Simulation summary

We ran DFT-PBEsol on a Be interstitial (Be(i)) in bixbyite Y2O3 (at the lowest point of the migration energy curve) (remark: a rival form or path lies close; not checked against measurements) and found that its minimum principal component of the elastic dipole tensor, charge state +2, Fermi level at the valence band maximum (positive for expansion) is 4.3 eV, its second-largest principal value of the elastic dipole tensor P_ij at q = +2 with the Fermi level at the valence band edge (positive sign for expansion) is 7.4 eV and its most positive principal value of the elastic dipole tensor for charge state +2, Fermi level pinned at the VBM (positive for an expansive defect) is 9.1 eV.